1. gaseous In(OCH3)3: r2SCAN+rVV10 E_dim per dimer (negative = bound) -2.41 eV